DFT results

| formula | theory | remark | result |
|---|---|---|---|
| F-43m AlP(110) on P-4m2 InGaP2(100) [zincblende (110)], fit 2 | r²SCAN+rVV10 with HSE06 band edges | not checked against measurements | band offset VBM(AlP) − VBM(InGaP2) -0.87 eV; band offset CBM(AlP) − CBM(InGaP2) -0.39 eV |
| Pnma Sb2S3(100) on R-3m Ba2NF(10-14) | r²SCAN+rVV10 with HSE06 band edges | - | band offset VBM(Sb2S3) − VBM(Ba2NF) -1.03 eV; band offset CBM(Sb2S3) − CBM(Ba2NF) -1.09 eV |